First-principles data

O7 Rb2 Te3 (P-1, #2)
functional: DFT-r2SCAN
atomic volume: 19 A^3/atom

Li1 N1 O3 (R-3c, #167)
functional: DFT-HSE06
atomic volume: 10 A^3/atom

In1 N1 Sc2 (10-10) surface (P63/mmc, #194)
functional: DFT-r2SCAN
surface energy σ: 1.2 J/m2

Ag2CdSiTe4 (I-42m)
functional: HSE06 with spin-orbit coupling where it matters, at 300 K
HSE06 hole DOS mass: 0.36 m₀